Calculated properties

Σ5 (210)[001] symmetric tilt grain boundary in fcc Cu, pulled perpendicular to the grain boundary at fixed cross-section and 0 K, 30-site bicrystal cell, 3.6 Å across at minimum, grains 12 Å thick, energy cutoff of 450 eV by DFT (r2SCAN) => mean lateral stress (at the highest normal stress, tension positive) 13.2 GPa, shear stress on the boundary plane (at the highest normal stress) 0.0 GPa
amorphous SiO2 with 4.1 OH per nm², reaction [C2F3O2]* + MoO2Cl2 → Cl* + [C2F3O2]MoO2Cl at a full inhibitor layer of CF3COOH (bound by CF3COOH + OH* → C2O2F3* + H2O; 3.4 per nm²), 1.45 nm² cell by r2SCAN+rVV10 (remark: one patch of a glass that a learned potential made; the slab has a lower form) => reacting Mo–O bond distance at the saddle point 2.11 Å, reacting Cl–Si bond distance at the saddle point 2.32 Å, reacting Mo–Cl bond distance at the saddle point 2.58 Å, reacting O–Si bond distance at the saddle point 2.12 Å